We ran r²SCAN on KPdF3 in Pm-3m and found that its shear modulus (VRH average) is 20.52 GPa, its E_VRH is 56.76 GPa, its single-crystal elastic constant C11 is 133.9 GPa, its single-crystal elastic constant C12 is 54.44 GPa, its single-crystal elastic constant C44 is 12.75 GPa and its ν_H is 0.383.
When AlBN2 in P3m1 is calculated with PBEsol, the shear modulus (VRH average) is 141.6 GPa, the E_VRH is 358.0 GPa, the single-crystal elastic constant C11 is 435.7 GPa, the single-crystal elastic constant C12 is 162.2 GPa and the single-crystal elastic constant C13 is 115.0 GPa.
When Si3GeSn2 in No. 44 is calculated with MACE-MPA-0 (machine-learned potential), the shear modulus (VRH average) is 21.79 GPa, the E_VRH is 58.64 GPa, the ν_H is 0.345, the Vickers hardness H_V from an empirical formula is 3.291 GPa, the longitudinal wave velocity of the polycrystalline aggregate is 4.619 km/s and the shear sound speed (polycrystalline) is 2.244 km/s.
When LuInGa2O6 in No. 164 is calculated with MACE-MPA-0 (machine-learned potential), the shear modulus (VRH average) is 73.49 GPa, the E_VRH is 192.2 GPa, the single-crystal elastic constant C11 is 246.3 GPa, the single-crystal elastic constant C12 is 125.5 GPa, the single-crystal elastic constant C13 is 128.0 GPa and the single-crystal elastic constant C33 is 245.2 GPa.
We ran PET-OMAD-S (machine-learned potential) on Ga8As5Sb3 in No. 8 and found that its shear modulus (VRH average) is 33.24 GPa and its E_VRH is 83.28 GPa.
When Sn3S5Se in No. 156 is calculated with PET-OMat-S+D3(BJ) (machine-learned potential), the shear modulus (VRH average) is 19.05 GPa, the E_VRH is 48.79 GPa, the single-crystal elastic constant C11 is 124.7 GPa, the single-crystal elastic constant C12 is 38.02 GPa, the single-crystal elastic constant C13 is 18.62 GPa and the single-crystal elastic constant C33 is 27.69 GPa.
We ran PET-OMat-S (machine-learned potential) on Na2BaNCl in No. 123 and found that its shear modulus (VRH average) is 19.80 GPa, its E_VRH is 48.64 GPa, its single-crystal elastic constant C11 is 59.87 GPa, its single-crystal elastic constant C12 is 16.57 GPa, its single-crystal elastic constant C13 is 12.42 GPa and its single-crystal elastic constant C33 is 66.05 GPa.
We ran PET-MAD-S 1.6 (machine-learned potential) on ScGa2Al3N6 in No. 8 and found that its shear modulus (VRH average) is 94.33 GPa, its E_VRH is 242.0 GPa, its ν_H is 0.283, its longitudinal wave velocity of the polycrystalline aggregate is 8.559 km/s, its shear sound speed (polycrystalline) is 4.710 km/s and its Debye temperature derived from elastic moduli is 695.1 K.
When MgCdHgSe3 in No. 156 is calculated with PBEsol, the shear modulus (VRH average) is 14.74 GPa, the E_VRH is 40.25 GPa, the single-crystal elastic constant C11 is 75.90 GPa, the single-crystal elastic constant C12 is 41.17 GPa and the single-crystal elastic constant C13 is 34.83 GPa.
We ran PBE on Zn2SSe in No. 115 and found that its shear modulus (VRH average) is 30.02 GPa, its E_VRH is 77.83 GPa, its single-crystal elastic constant C11 is 112.1 GPa, its single-crystal elastic constant C12 is 28.70 GPa and its single-crystal elastic constant C13 is 50.80 GPa.
We ran PBE on zinc-blende CdSe and found that its shear modulus (VRH average) is 14.27 GPa, its E_VRH is 38.80 GPa, its single-crystal elastic constant C11 is 56.95 GPa, its single-crystal elastic constant C12 is 40.58 GPa and its single-crystal elastic constant C44 is 20.70 GPa. Experimentally, CdSe (F-43m) has a Young's modulus of 53 GPa (film, on GaSb (211)B substrate, nanoindentation). Experimentally, CdSe (P63mc) has a shear modulus of 15.3 GPa.
We ran GFN1-xTB (tight binding) on zinc-blende SiGe in F-43m and found that its shear modulus (VRH average) is 38.81 GPa, its E_VRH is 99.55 GPa and its E − E(P3m1) is -3.60 meV atom⁻¹.
We ran MACE-MPA-0 (machine-learned potential) on ZrTiNbN3 in No. 156 and found that its shear modulus (VRH average) is 114.9 GPa, its E_VRH is 301.8 GPa, its single-crystal elastic constant C11 is 411.6 GPa, its single-crystal elastic constant C12 is 180.2 GPa, its single-crystal elastic constant C13 is 215.8 GPa and its single-crystal elastic constant C33 is 371.7 GPa.
When L12 Pt3Ga (lattice parameters set to Pt3Al values) is calculated with PET-MAD-S 1.6 (machine-learned potential), the shear modulus (VRH average) is 70.90 GPa, the E_VRH is 192.5 GPa, the single-crystal elastic constant C11 is 290.8 GPa, the single-crystal elastic constant C12 is 192.3 GPa, the single-crystal elastic constant C44 is 90.48 GPa and the ν_H is 0.357.
When ZnGeN2 in R3m is calculated with PET-OMat-S (machine-learned potential), the shear modulus (VRH average) is 78.48 GPa, the E_VRH is 198.8 GPa, the single-crystal elastic constant C11 is 265.9 GPa, the single-crystal elastic constant C12 is 94.71 GPa, the single-crystal elastic constant C13 is 66.41 GPa and the single-crystal elastic constant C33 is 288.9 GPa.
When In2PAs in No. 156 is calculated with GFN1-xTB (tight binding), the shear modulus (VRH average) is 19.56 GPa, the E_VRH is 52.97 GPa, the single-crystal elastic constant C11 is 88.34 GPa, the single-crystal elastic constant C12 is 48.93 GPa, the single-crystal elastic constant C13 is 40.57 GPa and the single-crystal elastic constant C33 is 109.4 GPa.